According to HSE06 hybrid DFT, Ti on Cd's site in zinc-blende CdTe (F-43m) (with the pure elements as reservoirs) (remark: a hybrid suits this metal reservoir poorly; not checked against measurements) has a formation energy for E_F in the middle of the band gap of -0.16 eV, an equilibrium charge state for a mid-gap Fermi level of 0.00 e, a formation energy at the VBM for charge state +1 of -0.87 eV and a formation energy at the VBM for charge state 0 of -0.16 eV.